First-principles data

Ni2CuF6 (space group P42/mnm)
functional: r2SCAN+U
maximum sphere-projected spin moment: 1.74 Bohr magnetons
avg. spin splitting (VBM − 1 eV to VBM): 0.050 eV
average spin splitting within 1 eV above the conduction band minimum: 0.068 eV
energy difference E_non-AM − EAM between the most stable non-altermagnetic and altermagnetic orders: 2.9 meV per magnetic atom

EuLaLiSe3 (space group C2/m)
functional: r2SCAN+rVV10
maximum sphere-projected spin moment: 6.83 Bohr magnetons

MnCoKCl6 (space group P1)
functional: r2SCAN+U+rVV10
maximum sphere-projected spin moment: 3.80 Bohr magnetons

CaCoAuP (space group P4/nmm)
functional: DFT-r2SCAN
maximum sphere-projected spin moment: 0.66 Bohr magnetons

Ga2CoSr (space group Cmcm)
functional: DFT-r2SCAN
maximum sphere-projected spin moment: 1.40 Bohr magnetons

MnAg2CsCl6 (space group P-1)
functional: r2SCAN+U+rVV10
maximum sphere-projected spin moment: 4.47 Bohr magnetons

W2Mn3Si (space group R-3m)
functional: DFT-r2SCAN
maximum sphere-projected spin moment: 1.94 Bohr magnetons

Sr2AgP2O8 (space group C2/m)
functional: DFT-r2SCAN
maximum sphere-projected spin moment: 0.44 Bohr magnetons

KCoIrSe3 (space group P21/m)
functional: DFT-r2SCAN
maximum sphere-projected spin moment: 2.15 Bohr magnetons

Fe(SeO4)F (space group C2/c)
functional: r2SCAN+U
maximum sphere-projected spin moment: 4.04 Bohr magnetons
energy difference E_non-AM − EAM between the most stable non-altermagnetic and altermagnetic orders: -0.1 meV per magnetic atom

Mn3FeAsP3 (space group Pm)
functional: DFT-r2SCAN
maximum sphere-projected spin moment: 2.52 Bohr magnetons

Cu2(OH)3Cl (space group P21/c)
functional: r2SCAN+U
maximum sphere-projected spin moment: 0.73 Bohr magnetons
avg. spin splitting (VBM − 1 eV to VBM): 0.031 eV
average spin splitting within 1 eV above the conduction band minimum: 0.016 eV

MoV3O6 (space group R3)
functional: r2SCAN+U
maximum sphere-projected spin moment: 1.61 Bohr magnetons

Ga2MoTi8 (space group Immm)
functional: DFT-r2SCAN
maximum sphere-projected spin moment: 0.97 Bohr magnetons

Al5Mn (space group Pmma)
functional: DFT-r2SCAN
maximum sphere-projected spin moment: 2.63 Bohr magnetons

Sc2V3Ge4 (space group P21/c)
functional: DFT-r2SCAN
maximum sphere-projected spin moment: 1.38 Bohr magnetons
energy difference E_non-AM − EAM between the most stable non-altermagnetic and altermagnetic orders: -33 meV per magnetic atom

Zn2Sc3La (space group P4/mmm)
functional: DFT-r2SCAN
maximum sphere-projected spin moment: 0.32 Bohr magnetons

MoScNa2O4 (space group P2/m)
functional: r2SCAN+U
maximum sphere-projected spin moment: 1.75 Bohr magnetons

Fe4OF7 (space group P21)
functional: r2SCAN+U
maximum sphere-projected spin moment: 3.81 Bohr magnetons
avg. spin splitting (VBM − 1 eV to VBM): 0.001 eV
average spin splitting within 1 eV above the conduction band minimum: 0.003 eV
energy difference E_non-AM − EAM between the most stable non-altermagnetic and altermagnetic orders: 0.9 meV per magnetic atom

Cr2SbS2 (space group P21/m)
functional: DFT-r2SCAN
maximum sphere-projected spin moment: 2.60 Bohr magnetons

Sn3AlSc5 (space group P63/mcm)
functional: DFT-r2SCAN
maximum sphere-projected spin moment: 0.20 Bohr magnetons

MnRuRh4 (space group P4/mmm)
functional: DFT-r2SCAN
maximum sphere-projected spin moment: 3.52 Bohr magnetons

Bi3O10As2 (space group P-1)
functional: DFT-r2SCAN
maximum sphere-projected spin moment: 0.71 Bohr magnetons

MnMoB2 (space group Amm2)
functional: DFT-r2SCAN
maximum sphere-projected spin moment: 2.66 Bohr magnetons